First-principles data

In5Al2As4Sb3 [R3m] was studied in SevenNet-l3i5 (machine-learned potential), where its arithmetic mean of the Voigt and Reuss shear moduli equals 18.25 GPa, its Hill-averaged Young's modulus equals 48.36 GPa, its elastic constant C11 equals 71.65 GPa, its elastic constant C12 equals 33.51 GPa, its elastic constant C13 equals 30.74 GPa and its elastic constant C33 equals 81.04 GPa. Within DFT-PBEsol, Zn2CdHgS3Se [Amm2] (+2.25% biaxial strain in the (100) plane) (remark: without LO-TO splitting) is found to have a top zone-centre optical mode of 286 cm^-1.